Computed values

When NaO2Cl (Cmcm) is calculated with HSE, the enthalpy of formation is -0.6 eV per atom. When NaO2Cl (C2/c) is measured, the formation enthalpy is -303.7 kJ/mol, or -0.7869 eV/atom (single crystal). When BaNiGe₂ (#63) is calculated with SOGGA, the enthalpy of formation is -0.5 eV per atom. When Mn₂VS₄ (#12) is calculated with r²SCAN (remark: doubtful), the enthalpy of formation is -1.1 eV per atom. When Co₆AgRu₂Al₆ (#69) is calculated with r²SCAN (remark: doubtful: it includes the strain energy of another functional's geometry), the enthalpy of formation is -0.4 eV per atom. When Cu₂ZnGaTe₄ (#40) is calculated with LDA (remark: doubtful: it includes the strain energy of another functional's geometry), the enthalpy of formation is -0.2 eV per atom. When In₂AlSb₃ (#65) is calculated with GGA-PBEsol, the enthalpy of formation is 0.0 eV per atom. When LiNbIrAl (P-43m) is calculated with GGA-PBEsol, the enthalpy of formation is -0.4 eV per atom. When LaPtSbO₆ (#149) is calculated with HSE, the enthalpy of formation is -1.9 eV per atom. We ran WC on BaCuO₆I (#163) (remark: doubtful: it includes the strain energy of another functional's geometry) and found that its enthalpy of formation is -1.0 eV per atom. When Hf₆GaN (#148) is calculated with r²SCAN, the enthalpy of formation is -0.6 eV per atom. When MgCd2WN4 (I-42m) is calculated with PET-MAD-S 1.6 (machine-learned potential), the enthalpy of formation is -0.4 eV per atom. We ran GGA-PBEsol on NbFe₂Si (#225) and found that its enthalpy of formation is -0.5 eV per atom. When ScAl₄N₅ (#71) is calculated with HSE (remark: doubtful: it includes the strain energy of another functional's geometry), the enthalpy of formation is -1.5 eV per atom. When RhNi₆Au (#123) is calculated with GGA-PBEsol, the enthalpy of formation is 0.0 eV per atom. We ran LAK on GaAlSe₂ (#140) and found that its enthalpy of formation is -0.7 eV per atom. When C₁₁H₂₀N₂O₃ (#1) is calculated with HSE06+D3(BJ) (remark: doubtful: it includes the strain energy of another functional's geometry), the enthalpy of formation is -0.3 eV per atom. We ran BEEF-vdW on BaMgLaTaO₆ (#216) and found that its enthalpy of formation is -3.1 eV per atom. When Pb₆Sn₄Se₄TeS₅ (#6) is calculated with r²SCAN, the enthalpy of formation is -0.5 eV per atom. When Ga₂SnSi₃O₁₁ (#1) is calculated with MACE-MPA-0+D3(BJ) (machine-learned potential), the enthalpy of formation is -2.4 eV per atom. We ran PET-MAD-S 1.6 (machine-learned potential) on NaTaF₆ (#132) and found that its enthalpy of formation is -3.5 eV per atom. When MnB₂SiO₆ (#148) is calculated with GGA-PBEsol, the enthalpy of formation is -2.3 eV per atom. We ran WC on Co₄NiAl₃ (#99) (remark: doubtful: it includes the strain energy of another functional's geometry) and found that its enthalpy of formation is -0.3 eV per atom. We ran LDA on AgSn (#65) (remark: doubtful: it includes the strain energy of another functional's geometry) and found that its enthalpy of formation is 0.1 eV per atom. We ran HSE on MgZnPt3Si (R3m) and found that its enthalpy of formation is -0.8 eV per atom.